crystal	space group	system	functional	remark	work function Φ [eV]
PtNb2Te6	C2/m, #12	free-standing 2D crystal, 2L	BEEF-vdW	-	4.86
Ti3Ru2Pt (101)	P4/mmm, #123	film thickness 8.8 Å	DFT-LDA	-	3.43
V6Mo2Mn (010)	C2/m, #12	film thickness 6.4 Å	HSE	-	4.99
Hf4ZnInC2 (11-20)	P-6m2, #187	film thickness 4.9 Å	GGA-PBEsol	-	3.62
ordered Hf0.5Ti0.5TaGe (100)	I4mm, #107	film thickness 5.7 Å	r2SCAN+SOC	-	4.07
AgCu4Zn5	P4/mmm	(110) surface, 8.1 Å film	r2SCAN+D3(BJ)-ATM	-	4.57
Ni2CuAl4 (010)	Amm2, #38	film thickness 6.9 Å	DFT-LDA	-	4.26
RuNiSi	-	(001) surface slab, film thickness ~10 Å, plane indexed on the ordered lattice	GGA-PBEsol	-	4.80
GeO	-	As(O) in a sheet, 12.5% As substitution	MGGAC	doubtful	5.27
NiSnBi	-	(11-20) surface slab, film thickness ~8 Å, plane indexed on the ordered lattice	r²SCAN	-	4.41
Ag5SF4 (110)	I4/m, #87	film thickness 11.0 Å	r²SCAN	-	7.09
Ni6ZnGa8 (0001)	R-3, #148	film thickness 9.7 Å	GGA-PBEsol	-	4.48
Zr2WGe2 (100)	P4/mbm, #127	film thickness 6.8 Å	GGA-PBEsol	-	4.00
MnGe	P6/mmm	(10-10) surface, 11.6 Å film	HSE	-	4.42
Sc2Ni2Si (010)	C2/c, #15	film thickness 5.0 Å	HSE	-	3.68
VPt2Pd6 (100)	Fmmm, #69	film thickness 7.7 Å	GGA-PBEsol	-	5.08
AuAg4Al (010)	Cmmm, #65	film thickness 12.5 Å	HSE	-	4.22
Y3PdAl5 (10-10)	P-62m, #189	film thickness 6.0 Å	SOGGA	-	3.19
Zr2Ag3 (110)	I4/mmm, #139	film thickness 9.5 Å	HSE03	-	3.99
LiC6 (10-10)	P6/mmm, #191	film thickness 7.5 Å	WC	-	5.51
Ca3Mg3In2 (10-10)	P-62m, #189	film thickness 6.9 Å	GGA-PBEsol	-	3.09
YNiGa2 (001)	Cmcm, #63	film thickness 6.6 Å	r²SCAN	-	4.10
TiTaZnC	-	(11-20) surface slab, film thickness ~9 Å, plane indexed on the ordered lattice	MS-B86bl	-	3.04
MgCoGe (100)	P4/nmm, #129	film thickness 13.4 Å	HISS	-	4.21
AgSn2Bi (100)	P2_1/m, #11	film thickness 7.9 Å	TASK	-	3.72
Ba2Pd6CuP (11-20)	R-3m, #166	film thickness 10.2 Å	DFT-LDA	-	3.68
Ti2Mo (001)	I4/mmm, #139	film thickness 14.1 Å	DFT-LDA	-	3.67
Nb8Pt	-	(110) film, about 14 Å thick	GGA-PBEsol	-	4.61
ordered In0.8Ga0.2Te0.6Se0.4 (010)	R3m, #160	film thickness 4.2 Å	DFT-LDA	-	4.86
alpha-HfSb2 (010)	-	film thickness 11.2 Å	r²SCAN	-	4.94
ZrPdSb (001)	Pnma, #62	film thickness 15.8 Å	r²SCAN	-	3.72
ScHCl	R-3m, #166	free-standing 2D crystal, 3L	HSE06+D3(BJ)	doubtful	3.42